{"compound": "Au1 P2 Si4", "space_group": "C2/m, No. 12", "method": "r²SCAN", "atomic volume [Å3/atom]": 17.9}
{"compound": "Au3PTe2S2", "space_group": "Pc", "method": "MS-B86bl", "electron band mass [mₑ]": 0.53}
{"compound": "SiAs (silicon arsenide)", "space_group": "Pnnm, No. 58", "system": "at 8 GPa", "method": "r2SCAN+SOC", "atomic volume [Å3/atom]": 18.3}
{"compound": "Cr1 O2 Sr1", "space_group": "P4/mmm, No. 123", "system": "+2% biaxial strain in the (100) plane, other dimensions held", "method": "HSE06", "maximum local spin moment [μB]": 3.456, "E_strain [meV atom⁻¹]": 8.387, "⟨σ∥⟩ (tension positive) [GPa]": 4.906}
{"compound": "Hf2 Se4 Te2 Ti1", "space_group": "C2/m, No. 12", "method": "rev-vdW-DF2", "atomic volume [Å3/atom]": 25.9}
{"compound": "Fe1 Ge2 Mn1 Zr1", "space_group": "I4̄m2, No. 119", "system": "at 6 GPa", "method": "PBEsol", "DOS near EF (about ±0.2 eV) [states/eV per atom]": 0.642, "spin polarisation near the Fermi level [%]": -33.06, "maximum local spin moment [μB]": 2.180}
{"compound": "Nb7Ni6", "space_group": "R-3m", "system": "-2% uniaxial strain along [1-100]", "method": "PET-OMAD-S (machine-learned potential)", "E_strain [meV atom⁻¹]": 3.421, "σ_uniaxial (tensile > 0) [GPa]": -3.882}
{"compound": "Ge3As2Sb", "space_group": "C2/m", "system": "+3% biaxial strain in the (001) plane, other dimensions held", "method": "HSE06+D3", "mean nearest-neighbour distance [Å]": 2.492, "minimum first-shell distance around Ge [Å]": 2.447, "longest Ge–neighbour distance in the first coordination sphere [Å]": 2.668}
{"compound": "Br6 C6", "space_group": "P2₁/c, No. 14", "method": "HSE06+D3(BJ)", "theoretical direct band gap [eV]": 3.731}
{"compound": "Pb3 S4 Zn1", "space_group": "Pmm2, No. 25", "method": "r²SCAN", "hole conductivity effective mass (directional harmonic mean) [mₑ]": 0.323}
{"compound": "CH₄P₂Te", "space_group": "P2₁2₁2, No. 18", "system": "at 0.5 GPa", "method": "r2SCAN+D3(BJ)", "atomic volume [Å3/atom]": 16.4}
{"compound": "Nb1 S1 Se1", "space_group": "R3̄m, No. 166", "method": "rev-vdW-DF2", "atomic volume [Å3/atom]": 20.6}